Crystal; Case; Theory; Density of states within about 0.2 eV of the Fermi level [states/eV per atom]
Mg2HfZn3; (101) film, about 12 Å thick ({310} on the underlying cubic axes); r2SCAN-L; 0.517